First-principles data

crystal, space group, case, theory, remark, result
Mg2ZnSb2, "P3m1, trigonal", -, PET-MAD-S 1.6 (machine-learned potential), -, G_VRH 20.19 GPa; Young's modulus E in the Hill approximation 52.97 GPa; C11 86.53 GPa; C12 38.09 GPa; C13 24.27 GPa; C33 78.72 GPa
Hg2Cd4S3Se3, "P3m1, trigonal", -, MACE-MPA-0+D3(BJ) (machine-learned potential), -, G_VRH 12.03 GPa; Young's modulus E in the Hill approximation 33.39 GPa; C11 66.30 GPa; C12 44.51 GPa; C13 35.66 GPa; C33 81.85 GPa
Bi3InS6, R3m, -, MACE-MPA-0+D3(BJ) (machine-learned potential), -, G_VRH 16.96 GPa; Young's modulus E in the Hill approximation 43.94 GPa; C11 75.20 GPa; C12 37.32 GPa; C13 18.53 GPa; C33 43.66 GPa
TaCu5, Cmmm, on the lattice of TaRh5, MACE-MPA-0 (machine-learned potential), -, G_VRH 32.30 GPa; Young's modulus E in the Hill approximation 85.79 GPa; Poisson's ratio ν_H in the Hill approximation 0.328; longitudinal wave speed c_L in a polycrystal 3.660 km/s; transverse sound velocity v_t of the polycrystalline aggregate 1.852 km/s; Debye temperature (elastic) 252.6 K
Mg5NbO6, C2/m, -, PET-OMat-S (machine-learned potential), -, G_VRH 70.51 GPa; Young's modulus E in the Hill approximation 181.8 GPa; Poisson's ratio ν_H in the Hill approximation 0.290; longitudinal wave speed c_L in a polycrystal 7.553 km/s; transverse sound velocity v_t of the polycrystalline aggregate 4.111 km/s; Debye temperature (elastic) 627.6 K
LaPtSn2Si, "I4mm, tetragonal", -, PET-OMat-S (machine-learned potential), -, G_VRH 32.11 GPa; Young's modulus E in the Hill approximation 85.56 GPa; C11 125.3 GPa; C12 59.46 GPa; C13 67.58 GPa; C33 126.7 GPa
Cu2HgSiS2Se2, "Fmm2, orthorhombic", -, PET-OMat-S+D3(BJ) (machine-learned potential), -, G_VRH 22.48 GPa; Young's modulus E in the Hill approximation 61.18 GPa; Poisson's ratio ν_H in the Hill approximation 0.361; longitudinal wave speed c_L in a polycrystal 4.198 km/s; transverse sound velocity v_t of the polycrystalline aggregate 1.960 km/s; Debye temperature (elastic) 240.1 K
HfMnCoRh, "F-43m, cubic", -, PET-OMat-S (machine-learned potential), -, G_VRH 65.22 GPa; Young's modulus E in the Hill approximation 170.8 GPa; C11 209.2 GPa; C12 119.8 GPa; C44 84.05 GPa; Poisson's ratio ν_H in the Hill approximation 0.310
Sr4Al5Sn, "Amm2, orthorhombic", on the lattice of Sr4Al5Ga, SevenNet-0 (machine-learned potential), -, G_VRH 12.36 GPa; Young's modulus E in the Hill approximation 33.20 GPa; Poisson's ratio ν_H in the Hill approximation 0.344; longitudinal wave speed c_L in a polycrystal 3.951 km/s; transverse sound velocity v_t of the polycrystalline aggregate 1.929 km/s; Debye temperature (elastic) 207.2 K
In2Al5As4Bi3, "R3m, rhombohedral", -, PET-OMat-S (machine-learned potential), -, G_VRH 20.50 GPa; Young's modulus E in the Hill approximation 53.47 GPa; C11 71.98 GPa; C12 25.96 GPa; C13 33.48 GPa; C33 82.76 GPa
Ni3Sn, "Pm-3m, cubic", on the lattice of Ni3Fe, SevenNet-l3i5 (machine-learned potential), -, G_VRH 99.78 GPa; Young's modulus E in the Hill approximation 274.6 GPa; C11 444.9 GPa; C12 331.7 GPa; C44 145.8 GPa; Poisson's ratio ν_H in the Hill approximation 0.376
Ti4CoAl3, "Cm, monoclinic", -, PET-OMat-S (machine-learned potential), -, G_VRH 44.20 GPa; Young's modulus E in the Hill approximation 117.6 GPa; Poisson's ratio ν_H in the Hill approximation 0.330; longitudinal wave speed c_L in a polycrystal 6.280 km/s; transverse sound velocity v_t of the polycrystalline aggregate 3.161 km/s; Debye temperature (elastic) 422.8 K
MgZn2SSe2, "Cmc2_1, orthorhombic", -, PET-OMat-S (machine-learned potential), -, G_VRH 23.88 GPa; Young's modulus E in the Hill approximation 62.67 GPa; Poisson's ratio ν_H in the Hill approximation 0.312; longitudinal wave speed c_L in a polycrystal 4.638 km/s; transverse sound velocity v_t of the polycrystalline aggregate 2.423 km/s; Debye temperature (elastic) 281.8 K
Mn3Ni2, "P4/mmm, tetragonal", -, SevenNet-0 (machine-learned potential), -, G_VRH 44.60 GPa; Young's modulus E in the Hill approximation 122.9 GPa; C11 184.8 GPa; C12 142.2 GPa; C13 168.8 GPa; C33 230.8 GPa
CsY2TlS4, P-6m2, -, PET-MAD-S 1.6 (machine-learned potential), -, G_VRH 26.93 GPa; Young's modulus E in the Hill approximation 67.36 GPa; C11 86.54 GPa; C12 27.40 GPa; C13 24.21 GPa; C33 80.90 GPa
ordered Cs1.5Rb0.5Se, "I-42d, tetragonal", -, SevenNet-0+D3(BJ) (machine-learned potential), -, G_VRH 4.80 GPa; Young's modulus E in the Hill approximation 12.90 GPa; frequency of the highest optical mode at Γ in the computed cell 92.14 cm⁻¹; relative energy vs. P-4m2 ordering -0.898 meV atom⁻¹; Poisson's ratio ν_H in the Hill approximation 0.344; longitudinal wave speed c_L in a polycrystal 2.329 km/s
In2CN2O2, "P6_3/mmc, hexagonal", -, BEEF-vdW, -, G_VRH 17.46 GPa; Young's modulus E in the Hill approximation 49.97 GPa; C11 146.0 GPa; C12 120.1 GPa; C13 95.56 GPa
ordered Cs0.5K1.5S, "Fmmm, orthorhombic", -, MACE-MPA-0 (machine-learned potential), -, G_VRH 7.87 GPa; Young's modulus E in the Hill approximation 20.34 GPa; frequency of the highest optical mode at Γ in the computed cell 180.1 cm⁻¹; relative energy vs. P-4m2 ordering -0.394 meV atom⁻¹; Poisson's ratio ν_H in the Hill approximation 0.292; longitudinal wave speed c_L in a polycrystal 3.422 km/s
WSn3S5Se3, Cm, -, SevenNet-0 (machine-learned potential), -, G_VRH 14.40 GPa; Young's modulus E in the Hill approximation 36.75 GPa; Poisson's ratio ν_H in the Hill approximation 0.276; longitudinal wave speed c_L in a polycrystal 2.997 km/s; transverse sound velocity v_t of the polycrystalline aggregate 1.668 km/s; Debye temperature (elastic) 189.0 K
Ta8Nb2Pd, C2/m, -, SevenNet-0 (machine-learned potential), -, G_VRH 19.36 GPa; Young's modulus E in the Hill approximation 56.19 GPa; Poisson's ratio ν_H in the Hill approximation 0.451; longitudinal wave speed c_L in a polycrystal 3.854 km/s; transverse sound velocity v_t of the polycrystalline aggregate 1.152 km/s; Debye temperature (elastic) 149.1 K
Sr2AlNbO6, C2/m, on the lattice of Sr2TiNbO6, PBEsol, -, G_VRH 91.76 GPa; Young's modulus E in the Hill approximation 226.2 GPa; Poisson's ratio ν_H in the Hill approximation 0.232; longitudinal wave speed c_L in a polycrystal 7.069 km/s; transverse sound velocity v_t of the polycrystalline aggregate 4.174 km/s
GaAl5SbAs5, "Pmm2, orthorhombic", -, PET-OMAD-S (machine-learned potential), -, "G_VRH 34.69 GPa; Young's modulus E in the Hill approximation 87.85 GPa; Poisson's ratio ν_H in the Hill approximation 0.266; hardness (Vickers, empirical estimate) 5.238 GPa; longitudinal wave speed c_L in a polycrystal 5.168 km/s; transverse sound velocity v_t of the polycrystalline aggregate 2.917 km/s"
LuFeSi, P-62m, -, r²SCAN, doubtful, G_VRH 70.70 GPa; Young's modulus E in the Hill approximation 172.9 GPa; Poisson's ratio ν_H in the Hill approximation 0.223; longitudinal wave speed c_L in a polycrystal 4.861 km/s; transverse sound velocity v_t of the polycrystalline aggregate 2.902 km/s; Debye temperature (elastic) 371.4 K
Li6AsP, P-6m2, -, r²SCAN, -, G_VRH 33.29 GPa; Young's modulus E in the Hill approximation 77.51 GPa; C11 96.43 GPa; C12 20.77 GPa; C13 3.17 GPa